Q: What does r²SCAN+rVV10 give for a C atom (bonded to 2 H and 2 C) of intact adsorbed (2,4-dimethylpentadienyl)(ethylcyclopentadienyl)ruthenium on clean (110) surface of molybdenum (θ = 0.89 nm⁻²) (remark: partly dissociated, with a bond stretched by over 18%)?
A: The bonded C–H distance is 1.09 angstrom, the d_min(C–C) is 1.50 angstrom, the longest C–C bond length is 1.53 angstrom and the height relative to the topmost heavy atom of the surface before adsorption is 5.3 angstrom.

Task: estimate the r²SCAN+rVV10 result for a C atom (bonded to H and 2 O) of intact adsorbed HCOOH on fluorinated monoclinic HfO₂(-111) with a surface F density of 18.3 × 10¹⁴ cm⁻² (θ = 0.76 nm⁻²) (remark: the surface is metastable, as it has a lower form; a bond of the surface opens).
Answer: bonded C–H distance 1.09 angstrom, minimum C–O bond length 1.23 angstrom, maximum C–O bond length 1.29 angstrom and height relative to the topmost heavy atom of the surface before adsorption 1.0 angstrom

Q: What does r²SCAN+rVV10 give for a C atom (bonded to H and 2 N; one of 2 alike) of intact adsorbed 1,2,4-triazole on amorphous Al2O3 with 7.2 OH per nm² (coverage 0.90 per nm²) (remark: one small patch, and a learned potential made the glass; the surface is metastable, as it has a lower form)?
A: The bonded C–H distance is 1.08 angstrom, the minimum C–N bond length is 1.33 angstrom, the maximum C–N bond length is 1.35 angstrom and the height relative to the topmost heavy atom of the surface before adsorption is 0.8 angstrom.

Task: estimate the r²SCAN+rVV10 result for a C atom (bonded to 2 H and C) of gaseous isobutene (free molecule).
Answer: bonded C–H distance 1.08 angstrom and bond length d(C-C) 1.33 angstrom

Task: estimate the r²SCAN+rVV10 result for a C atom (bonded to 3 H and Si; one of 3 alike) of intact adsorbed trimethyl(pyrrolidino)silane on SiO₂ (amorphous, dried, strained and exposed Si, free OH: 1.4/nm²) (θ = 0.69 nm⁻²) (remark: one small patch, and a learned potential made the glass; the surface is metastable, as it has a lower form).
Answer: bonded C–H distance 1.09 angstrom, bonded C–Si distance 1.86 angstrom and height relative to the topmost heavy atom of the surface before adsorption 1.3 angstrom

Q: What does r²SCAN+rVV10 give for a C atom (bonded to H, 2 C and Ir; C-C 1.43 to 1.44 Å, C-Ir 2.11 Å; one of 2 alike) of gaseous (1,3-cyclohexadiene)(methylcyclopentadienyl)iridium (Ir(MeCp)(chd)) (isolated molecule)?
A: The bonded C–H distance is 1.08 angstrom.

Task: estimate the r²SCAN+rVV10 result for a C atom (in C4H10AlO; bonded to 3 H and C; one of 2 alike) of reacted AlMe2(OiPr) (split into C4H10AlO (on Ni and Si) and CH3 (on Si)) on bare NiSi(010), in the setting Pnma, whose b is the shortest axis (coverage 0.44 per nm²) (remark: the thin slab distorts; the surface is metastable, as it has a lower form; other products may be lower).
Answer: bonded C–H distance 1.09 angstrom, bond length d(C-C) 1.51 angstrom and height relative to the topmost heavy atom of the surface before adsorption 3.2 angstrom

Task: estimate the r²SCAN+rVV10 result for a C atom (bonded to H and 2 C; one of 4 alike) of gaseous 1,5-cyclooctadiene (cod) (free molecule).
Answer: bonded C–H distance 1.09 angstrom, d_min(C–C) 1.33 angstrom and longest C–C bond length 1.50 angstrom

Task: estimate the r²SCAN+rVV10 result for a C atom (bonded to 3 H and C; one of 4 alike) of gaseous tetraethylgermane (GeEt4) (free molecule).
Answer: bonded C–H distance 1.09 angstrom and bond length d(C-C) 1.53 angstrom

Task: estimate the r²SCAN+rVV10 result for a C atom (in CH3O3S; bonded to 3 H and S) of the adsorbed product of the step OH* + MeSO3H → O3SMe* + H2O on La₂O₃(0001) (hexagonal, hydroxylated, 10.0 OH/nm²) (θ = 0.83 nm⁻²) (remark: one of several forms of this termination; the surface is metastable, as it has a lower form; the product may have lower forms).
Answer: bonded C–H distance 1.09 angstrom, bonded C–S distance 1.77 angstrom and height relative to the topmost heavy atom of the surface before adsorption 2.6 angstrom

Q: What does r²SCAN+rVV10 give for a C atom (in C2H4O; bonded to H, O and C, and to N of the surface) of reacted MeCHO (turned into C2H6NO (with NH2 from the slab, on Si)) on amorphous Si2N2O with 1.7 NH2, 3.4 OH and 3.4 NH per nm² (θ = 0.85 nm⁻²) (remark: one small patch, and a learned potential made the glass; the surface is metastable, as it has a lower form; other products may be lower)?
A: The bonded C–H distance is 1.10 angstrom, the bonded C–O distance is 1.42 angstrom, the bond length d(C-C) is 1.51 angstrom, the adsorbate–surface C–N bond length is 1.45 angstrom and the height relative to the topmost heavy atom of the surface before adsorption is 0.3 angstrom.

Task: estimate the r²SCAN+rVV10 result for a C atom (bonded to H, 2 C and Ru; one of 9 alike) of intact adsorbed RuCp2 on bare Si(100) in the p(2×2) buckled-dimer reconstruction (θ = 0.85 nm⁻²) (remark: partly dissociated, with a bond stretched by over 18%).
Answer: bonded C–H distance 1.08 angstrom, d_min(C–C) 1.42 angstrom, longest C–C bond length 1.43 angstrom, bonded C–Ru distance 2.23 angstrom and height relative to the topmost heavy atom of the surface before adsorption 2.1 angstrom

Task: estimate the r²SCAN+rVV10 result for a C atom (bonded to 2 H, C and S) of intact adsorbed EtSH on bare Ge(100) in the p(2×2) buckled-dimer reconstruction (θ = 0.78 nm⁻²).
Answer: bonded C–H distance 1.09 angstrom, bond length d(C-C) 1.51 angstrom, bonded C–S distance 1.82 angstrom and height relative to the topmost heavy atom of the surface before adsorption 1.5 angstrom

Task: estimate the r²SCAN+rVV10 result for a C atom (in C2H6ClSi; bonded to 3 H and Si; one of 2 alike) of reacted SiMe3Cl (split into C2H6ClSi (on Ga and N) and CH3 (on Ga)) on clean (10-10) surface of GaN (θ = 1.01 nm⁻²) (remark: other products may be lower).
Answer: bonded C–H distance 1.09 angstrom, bonded C–Si distance 1.86 angstrom and height relative to the topmost heavy atom of the surface before adsorption 2.8 angstrom

Q: What does r²SCAN+rVV10 give for a C atom (bonded to 2 H and 2 C) of gaseous N,N-dimethylpropylamine (NMe2Pr) (free molecule)?
A: The bonded C–H distance is 1.09 angstrom and the bond length d(C-C) is 1.52 angstrom.

Task: estimate the HSE06 at r²SCAN's lattice result for the Hᵢ-C_Si complex in β-Si₃N₄ (charge state -1, Cs symmetry) (remark: the defect has a further local mode, which wasn't calculated).
Answer: C-H bond distance at the defect site 1.091 angstrom

Q: What does r²SCAN+rVV10 give for a C atom (in C6H17N2OZr; bonded to 2 H, N and C; one of 2 alike) of the adsorbed product of the step O-Zr(NEtMe)3* + H2O → O-Zr(NEtMe)2(OH)* + HNEtMe (earlier: Zr(NEtMe)4 binds at O-H and loses NEtMe as HNEtMe) on amorphous InGaZnO₄ with 6.9 OH groups/nm² (θ = 0.86 nm⁻²) (remark: one small patch, and a learned potential made the glass; the surface is metastable, as it has a lower form; the product may have lower forms)?
A: The bonded C–H distance is 1.10 angstrom, the bonded C–N distance is 1.45 angstrom, the bond length d(C-C) is 1.52 angstrom and the height relative to the topmost heavy atom of the surface before adsorption is 2.4 angstrom.

Task: estimate the r²SCAN+rVV10 result for a C atom (bonded to 3 H and C) of intact adsorbed acetic acid on bare Cu(111) (coverage 1.14 per nm²).
Answer: bonded C–H distance 1.09 angstrom, bond length d(C-C) 1.49 angstrom and height relative to the topmost heavy atom of the surface before adsorption 4.5 angstrom

Task: estimate the r²SCAN+rVV10 result for a C atom (bonded to 2 H and O) of gaseous formaldehyde (HCHO) (free molecule).
Answer: bonded C–H distance 1.11 angstrom and bonded C–O distance 1.20 angstrom

Task: estimate the r²SCAN+rVV10 result for a C atom (bonded to 3 H and C; one of 2 alike) of intact adsorbed 3-hexyne on bare W(110) (coverage 0.88 per nm²).
Answer: bonded C–H distance 1.09 angstrom, bond length d(C-C) 1.52 angstrom and height relative to the topmost heavy atom of the surface before adsorption 3.6 angstrom

Task: estimate the r²SCAN+rVV10 result for a C atom (bonded to 3 H and Si; C-Si 1.88 Å; one of 4 alike) of gaseous (bis(trimethylsilyl)amido)diethylindium (InEt2(hmds)) (free molecule).
Answer: bonded C–H distance 1.09 angstrom

Q: What does r²SCAN+rVV10 give for a C atom (bonded to 3 H and C) of intact adsorbed EtSH on O-covered Ir(111) (0.25 ML, fcc sites, 2×2) (θ = 0.98 nm⁻²)?
A: The bonded C–H distance is 1.09 angstrom, the bond length d(C-C) is 1.52 angstrom and the height relative to the topmost heavy atom of the surface before adsorption is 3.5 angstrom.

Q: What does r²SCAN+rVV10 give for a C atom (bonded to 3 H and N) of gaseous 4-methylamino-3-penten-2-one (Hacnac) (free molecule)?
A: The bonded C–H distance is 1.09 angstrom and the bonded C–N distance is 1.44 angstrom.

Q: What does r²SCAN+rVV10 give for a C atom (in C8H21N2Si; bonded to 3 H and C; one of 4 alike) of reacted SiH2(NEt2)2 (split into C8H21N2Si (on Co and Si) and H (on Co)) on CoSi₂(111) (bare, Si-Co-Si termination) (θ = 0.91 nm⁻²) (remark: other products may be lower)?
A: The bonded C–H distance is 1.09 angstrom, the bond length d(C-C) is 1.52 angstrom and the height relative to the topmost heavy atom of the surface before adsorption is 3.2 angstrom.